First-principles data

Formula & Space group & Functional & Theoretical band gap [eV] \\
\hline
In5RuLu & P4/mmm & WC & 0.00 \\